Crystal	Symmetry	Case	Theory	Remark	Result
Mo2CoNiSi2	R-3m	+1% biaxial strain in the (0001) plane	optB88-vdW	-	density of states within about 0.2 eV of the Fermi level 0.610 states/eV per atom
NaRbNbSe₂	P3m1, No. 156	-	DFT (PBE)	-	density of states within about 0.2 eV of the Fermi level 0.536 states/eV per atom
Mn₃Ir	P6₃/mmc, No. 194	under uniaxial strain of -0.75% in the [11̄00] direction	PBE+SOC	-	density of states within about 0.2 eV of the Fermi level 1.096 states/eV per atom
ReFeAs	P6̄2m, No. 189	-	r2SCAN meta-GGA	-	density of states within about 0.2 eV of the Fermi level 0.555 states/eV per atom; spin polarisation near the Fermi level -16.73 %; largest spin moment on one atom 1.303 μB
Sb₂RuCoO₆	P4mm, No. 99	-	LDA+U	-	density of states within about 0.2 eV of the Fermi level 0.497 states/eV per atom; spin polarisation near the Fermi level -45.14 %; largest spin moment on one atom 2.733 μB
Cs₂TaBiS₆	Fm3̄m, No. 225	-	RPBE	-	density of states within about 0.2 eV of the Fermi level 0.832 states/eV per atom
Na₂GaBC₂	P6̄m2, No. 187	-	DFT (PBE)	-	density of states within about 0.2 eV of the Fermi level 0.143 states/eV per atom
Co₂Cu₂Al	I4/mmm, No. 139	-	WC	-	density of states within about 0.2 eV of the Fermi level 1.019 states/eV per atom; spin polarisation near the Fermi level -62.87 %; largest spin moment on one atom 0.695 μB
Cu₃Co₅	Pmm2, No. 25	-	revTPSS	-	density of states within about 0.2 eV of the Fermi level 0.783 states/eV per atom; spin polarisation near the Fermi level -57.36 %; largest spin moment on one atom 1.699 μB
MnPtGe	P63/mmc	-	AM05	-	density of states within about 0.2 eV of the Fermi level 0.648 states/eV per atom; spin polarisation near the Fermi level -28.86 %; largest spin moment on one atom 3.524 μB
InGaAsSb	P3m1, No. 156	biaxially strained by +1% in the (0001) plane	LDA+SOC	-	density of states within about 0.2 eV of the Fermi level 0.110 states/eV per atom
TiSi	Cmmm, No. 65	under uniaxial strain of +2% in the [001] direction	revPBE	-	density of states within about 0.2 eV of the Fermi level 0.556 states/eV per atom; mean Fermi velocity 4.708 10⁵ m/s
Pd₃Ni₃Mn₂N₂	P4mm, No. 99	keeping the Pd₃Ni₃Zn₂N₂ lattice	r2SCAN meta-GGA	-	density of states within about 0.2 eV of the Fermi level 0.583 states/eV per atom; spin polarisation near the Fermi level -49.40 %; largest spin moment on one atom 4.346 μB
Ti3Cu	Pm-3n	on the lattice of Ti3Au	rVV10	doubtful: the average over energy may be far from the value at the Fermi level itself, and can even change the other way	density of states within about 0.2 eV of the Fermi level 1.468 states/eV per atom
Ta₂CrMoP₄	P3m1, No. 156	-	DFT-LDA	-	density of states within about 0.2 eV of the Fermi level 0.542 states/eV per atom
Co3Ti2Si4	P-3m1	-	DFT (PBEsol)	-	density of states within about 0.2 eV of the Fermi level 0.701 states/eV per atom
FePtNi2	Pmmm	-1.2% biaxial strain in the (001) plane	AM05	-	density of states within about 0.2 eV of the Fermi level 1.010 states/eV per atom; mean Fermi velocity 2.792 10⁵ m/s; spin polarisation near the Fermi level -48.25 %; largest spin moment on one atom 2.783 μB
Au	Im-3m	-	r2SCAN meta-GGA	-	density of states within about 0.2 eV of the Fermi level 0.273 states/eV per atom; mean Fermi velocity 14.64 10⁵ m/s
ZnAl₂Se₄	-	2D sheet	DFT (PBEsol)	-	density of states within about 0.2 eV of the Fermi level 0.180 states/eV per atom
L12 AuCu3	Pm-3m	+3% uniaxial strain along [001], other dimensions held	DFT (PBEsol)	-	density of states within about 0.2 eV of the Fermi level 0.304 states/eV per atom; mean Fermi velocity 8.307 10⁵ m/s; energy relative to the unstrained cell 6.306 meV/atom; uniaxial stress, positive in tension 5.804 GPa
CoW	Pmma	-	RPBE	-	density of states within about 0.2 eV of the Fermi level 0.910 states/eV per atom; mean Fermi velocity 3.549 10⁵ m/s
Bi₂RuAlO₆	R3̄, No. 148	-	rSCAN	-	density of states within about 0.2 eV of the Fermi level 0.402 states/eV per atom; spin polarisation near the Fermi level -99.86 %; largest spin moment on one atom 0.746 μB
TiCoNiSi₂	I4̄m2, No. 119	-	PW91	-	density of states within about 0.2 eV of the Fermi level 0.758 states/eV per atom
In₂NSb	P3m1, No. 156	-	r2SCAN+D3(BJ)	-	density of states within about 0.2 eV of the Fermi level 0.306 states/eV per atom